First-principles data

tetragonal HfTi4N4 in #87 by r²SCAN+rVV10 -> magnetic moment per atom 0.00 Bohr magnetons per atom
hexagonal K2Ni12As7 in #174 by PBEsol -> magnetic moment per atom 0.00 Bohr magnetons per atom
Tm2GeO5 in Pnma by r2SCAN (remark: 4f moments left out) -> magnetic moment per atom 0.00 Bohr magnetons per atom
monoclinic PdGa15Ge4Sb8Te4 in #8 by r²SCAN+rVV10 -> magnetic moment per atom 0.00 Bohr magnetons per atom
orthorhombic NaCuZrSe3 in #62 by r²SCAN+rVV10 -> magnetic moment per atom 0.00 Bohr magnetons per atom
tetragonal LiPd5Cu2 in #139 by r2SCAN -> magnetic moment per atom 0.00 Bohr magnetons per atom
AgCuZnGeTe4 in I-4 by r²SCANh -> magnetic moment per atom 0.00 Bohr magnetons per atom
monoclinic GeSi2O6 in #15 by PBEsol -> magnetic moment per atom 0.00 Bohr magnetons per atom
tetragonal Pt2AgH2 in #139 by r2SCAN -> magnetic moment per atom 0.00 Bohr magnetons per atom
Y7InMo8F48 in R-3 by r²SCAN+U (remark: the magnetic order is undecided) -> magnetic moment per atom 0.00 Bohr magnetons per atom
Hf2ZrN4 in Cmcm by r2SCAN -> magnetic moment per atom 0.00 Bohr magnetons per atom
orthorhombic Ca2BiMnO6 in #36 by r2SCAN -> magnetic moment per atom 0.20 Bohr magnetons per atom